InNi9Sn2 in P4/mmm by PBEsol => mean atomic volume 12.5 Å3/atom
CeGe3Ir in I4mm by MS1 (remark: doubtful: it includes the strain energy of another functional's geometry) => formation energy from the elements -0.74 eV per atom
AgCNO in Cmcm, 6 GPa by N12-SX => calculated minimum vertical band gap 2.768 eV
Co2Rh4Ni5 in P-1 by HSE06 (remark: doubtful) => mean atomic volume 12.7 Å3/atom
Fe6InGe in P4/mmm by HSE06 (remark: doubtful: it relaxed to a cell whose proportions differ from the given one's by over 8%) => mean atomic volume 13.7 Å3/atom
Ba3N2 in P-3m1 by HSE06 => mean atomic volume 30.9 Å3/atom
CrNi5Ti6 in Cmmm by HSE06 => density of states within about 0.4 eV of the Fermi energy 0.614 states/eV per atom
AgF6Rb2Tl in C2/m, uniaxial [100] strain of +2% by PET-OMAD-S (machine-learned potential) => mean atomic volume 18.0 Å3/atom
BiLiO6Sc2 in R3, -0.75% (0001) biaxial strain by PET-OMAD-S (machine-learned potential) => E_strained − E_unstrained 0.990 meV atom⁻¹, mean in-plane stress (negative in compression) -1.844 GPa
Fe3In in P63/mmc by r2SCAN => calculated energy gap 0.00 eV
GeMo3Si5 in I4mm, +2% biaxial (110) strain at constant perpendicular cell length by PET-OMAD-S (machine-learned potential) => E_strained − E_unstrained 16.47 meV atom⁻¹, mean in-plane stress (negative in compression) 9.240 GPa
Ni2Ti in Immm by RPA@PBEsol (remark: doubtful: it includes the strain energy of another functional's geometry) => formation energy from the elements -0.36 eV per atom